Task: estimate the DD-PBE0 on HSE06 geometries result for the point defect Pb<sub>Zr</sub> in monoclinic zirconium oxide (charge +1, spin 1/2, about C1 symmetry, nucleus: Zr with 7 O at 2.08 to 2.23 Å, 2.08 Å from the atom with the most spin) (remark: the isotropic part is numerically unsure by about 3 MHz; the isotropic part lacks core polarization).
Answer: isotropic ⁹¹Zr hyperfine coupling a 11.2 MHz